When Mo(NH)F6* on the Mo/N-terminated β-Mo2N(001) surface is calculated with rev-vdW-DF2 (remark: some starts fell apart, so it may be short-lived), the q_ads (Bader) is -1.83 e, the work-function difference between the surface with and without the adsorbate, one adsorbate per 1.08 nm² is 1.79 eV and the upper end of the adsorbate's harmonic vibrational spectrum is 3322 cm⁻¹. When rutile TiO2 with 1 Ti replaced by La and 1 by Sb in a supercell of 8 formula units (lowest-energy configuration found, relaxed to zero stress, space group C2, parent rutile axes with a ≤ b) is calculated with GGA-PBEsol (remark: not checked against measurements; the rutile cell is partly reconstructed; functionals give different forms of the rutile cell; the cell is polar, so this may be a frozen ferroelectric's response; undoped rutile TiO2 comes out much too soft; includes local shifts around the defects), the ionic polarisation using formal charges is 6.1 μC/cm2. When MoF6 adsorbed on amorphous Al2O3 bearing 7.2 fluorine atoms per square nanometer (1.11 nm² surface unit cell) is calculated with transition-state theory on ωB97M-V//r2SCAN+rVV10 (remark: not checked against measurements; a lower, reacted state exists; includes a rearrangement of the surface; one patch of a glass that a learned potential made; the slab has a lower form), the molecular desorption activation energy from the local Arrhenius slope at 250 °C is 1.99 eV, the lg(k_des/s⁻¹), molecular desorption, T = 150 °C is -5.7, the lg(k_des/s⁻¹), molecular desorption, T = 250 °C is -1.2, the lg(k_des/s⁻¹), molecular desorption, T = 350 °C is 1.9 and the lg(k_des/s⁻¹), molecular desorption, T = 450 °C is 4.1. When the gas-phase dissociative electron attachment e⁻ + Mo(MeCp)(NO) → Mo(NO) + MeCp⁻ is calculated with r2SCAN-D4//ωB97X-D3(BJ) (remark: not checked against measurements; a ground state's spin is unsure), the Eth (thermochemical, 0 K) is 1.86 eV.